First-principles data

Crystal & Space group & Case & Method & Cell volume per atom [Å³ per atom] \\
\hline
GeSiO4 & P2/c, no. 13 & (001) biaxial strain, ε = -1% & PBE & 8.6 \\
Cd2SSe & P-4m2, no. 115 & +2% uniaxial strain parallel to [100] & Stillinger-Weber (force field) & 26.5 \\